1. Rh8Sn (space group I4/mmm): r²SCAN plasma energy 4.40 eV, v_F,rms 2.86 ×10⁵ m/s, λ × ρ_0 8.07 ×10⁻¹⁶ Ω m², minimum plasma frequency 4.25 eV, largest intraband plasma frequency 4.68 eV, product of resistivity and electron mean free path along the most favourable axis 6.99 ×10⁻¹⁶ Ω m²
2. AgRu₃Y₄ (space group P4/mmm, no. 123): r²SCAN plasma energy 4.27 eV, v_F,rms 5.65 ×10⁵ m/s, λ × ρ_0 16.5 ×10⁻¹⁶ Ω m², minimum plasma frequency 4.11 eV, largest intraband plasma frequency 4.57 eV, product of resistivity and electron mean free path along the most favourable axis 15.7 ×10⁻¹⁶ Ω m²
3. Pd2SnAs (space group P21/c): r²SCAN plasma energy 4.42 eV, v_F,rms 5.98 ×10⁵ m/s, λ × ρ_0 15.8 ×10⁻¹⁶ Ω m², minimum plasma frequency 4.17 eV, largest intraband plasma frequency 4.75 eV, product of resistivity and electron mean free path along the most favourable axis 13.8 ×10⁻¹⁶ Ω m²
4. Ta₄LaO₁₂ (space group Im-3m, no. 229): r²SCAN plasma energy 0.54 eV, v_F,rms 0.95 ×10⁵ m/s, λ × ρ_0 183 ×10⁻¹⁶ Ω m², spin polarisation of the current -86 %
5. AuVNb (space group P-1, no. 2): r²SCAN plasma energy 3.16 eV, v_F,rms 2.79 ×10⁵ m/s, λ × ρ_0 15.8 ×10⁻¹⁶ Ω m², minimum plasma frequency 2.70 eV, largest intraband plasma frequency 3.44 eV, product of resistivity and electron mean free path along the most favourable axis 12.3 ×10⁻¹⁶ Ω m²
6. Ba2Rh3Sn (space group R-3m): r²SCAN plasma energy 3.62 eV, v_F,rms 4.62 ×10⁵ m/s, λ × ρ_0 19.3 ×10⁻¹⁶ Ω m², minimum plasma frequency 3.47 eV, largest intraband plasma frequency 3.92 eV, product of resistivity and electron mean free path along the most favourable axis 17.4 ×10⁻¹⁶ Ω m²
7. In₄MgSr₅ (space group P4/mmm, no. 123): r²SCAN plasma energy 4.54 eV, v_F,rms 6.91 ×10⁵ m/s, λ × ρ_0 17.3 ×10⁻¹⁶ Ω m², minimum plasma frequency 3.63 eV, largest intraband plasma frequency 4.94 eV, product of resistivity and electron mean free path along the most favourable axis 15.1 ×10⁻¹⁶ Ω m²
8. In₉Pt₂Ba₃ (space group Immm, no. 71): r²SCAN plasma energy 2.98 eV, v_F,rms 4.28 ×10⁵ m/s, λ × ρ_0 26.5 ×10⁻¹⁶ Ω m², minimum plasma frequency 2.27 eV, largest intraband plasma frequency 3.35 eV, product of resistivity and electron mean free path along the most favourable axis 21.6 ×10⁻¹⁶ Ω m²
9. InBa₂Ge (space group Amm2, no. 38): r²SCAN plasma energy 1.79 eV, v_F,rms 3.23 ×10⁵ m/s, λ × ρ_0 55.3 ×10⁻¹⁶ Ω m², minimum plasma frequency 0.76 eV, largest intraband plasma frequency 2.33 eV, product of resistivity and electron mean free path along the most favourable axis 35.1 ×10⁻¹⁶ Ω m²
10. Al₅Ru₆Si (space group Cmmm, no. 65): r²SCAN plasma energy 6.58 eV, v_F,rms 5.55 ×10⁵ m/s, λ × ρ_0 7.21 ×10⁻¹⁶ Ω m², minimum plasma frequency 5.95 eV, largest intraband plasma frequency 6.97 eV, product of resistivity and electron mean free path along the most favourable axis 6.54 ×10⁻¹⁶ Ω m²
11. PaHBr₂ (space group R3m, no. 160): r²SCAN+rVV10 plasma energy 0.30 eV, v_F,rms 1.36 ×10⁵ m/s, λ × ρ_0 795 ×10⁻¹⁶ Ω m², minimum plasma frequency 0.02 eV, largest intraband plasma frequency 0.37 eV, product of resistivity and electron mean free path along the most favourable axis 531 ×10⁻¹⁶ Ω m²
12. IrRh₃Ca₂P₄ (space group P-4m2, no. 115): r²SCAN plasma energy 3.97 eV, v_F,rms 5.51 ×10⁵ m/s, λ × ρ_0 18.1 ×10⁻¹⁶ Ω m², minimum plasma frequency 1.73 eV, largest intraband plasma frequency 4.71 eV, product of resistivity and electron mean free path along the most favourable axis 12.9 ×10⁻¹⁶ Ω m²
13. Os₇Sc₄Ge₆ (space group Im-3m, no. 229): r²SCAN plasma energy 2.35 eV, v_F,rms 1.92 ×10⁵ m/s, λ × ρ_0 19.0 ×10⁻¹⁶ Ω m², spin polarisation of the current -12 %
14. AuY (space group Pnma, no. 62): r²SCAN plasma energy 3.05 eV, v_F,rms 3.17 ×10⁵ m/s, λ × ρ_0 18.7 ×10⁻¹⁶ Ω m², minimum plasma frequency 2.77 eV, largest intraband plasma frequency 3.27 eV, product of resistivity and electron mean free path along the most favourable axis 15.9 ×10⁻¹⁶ Ω m²
15. Rh₂FeMg (space group P4/mmm, no. 123): r²SCAN plasma energy 5.03 eV, v_F,rms 6.86 ×10⁵ m/s, λ × ρ_0 14.9 ×10⁻¹⁶ Ω m², minimum plasma frequency 4.07 eV, largest intraband plasma frequency 5.45 eV, product of resistivity and electron mean free path along the most favourable axis 12.6 ×10⁻¹⁶ Ω m²
16. La3ZnAl2 (space group P-3m1): r²SCAN plasma energy 2.71 eV, v_F,rms 3.04 ×10⁵ m/s, λ × ρ_0 25.5 ×10⁻¹⁶ Ω m², minimum plasma frequency 2.63 eV, largest intraband plasma frequency 2.86 eV, product of resistivity and electron mean free path along the most favourable axis 23.5 ×10⁻¹⁶ Ω m²